compound & theory & result \\
\hline
3-fold VO beside both dopants in (Ti, Sc) co-doped polar HfO2 with Δμ(O) = −4.5 eV & VASP (HSE06 single points, Freysoldt) & optical ionisation energy of the first captured electron 3.70 eV; binding energy 1.16 eV \\
threefold-coordinated oxygen vacancy adjacent to Ge and Sc in ZrO2 at Δμ(O) = −3 eV & our DFT code (r2SCAN, Freysoldt) & optical ionisation energy of the first captured electron 3.03 eV; effective Hubbard U of the defect -0.538 eV; binding energy 1.34 eV \\